DFT results

Ta4V2C3 (space group P3m1), Nb_Ta (site 3 of 4), 1/16 substitution by r²SCAN => a 3.051 Å, c-axis lattice parameter 14.38 Å, average distance from the dopant site to its 3 nearest neighbors 2.181 Å, relative change in mean atomic volume 0.096 %
HfZr2N (space group Cmc21), V_Hf[0], 32-atom supercell by N12 => DOS near E_F (about ±0.4 eV) 0.782 states/eV per atom
Cd2ZnSeTe2 (space group P3m1), S_Te (site 3 of 4), 1/16 substitution by r²SCAN => substitutional energy -0.56 eV
Cs4AuHCl2 (space group P2/m) by HSE => a 8.636 Å, length of lattice vector b 4.967 Å, c-axis lattice parameter 8.633 Å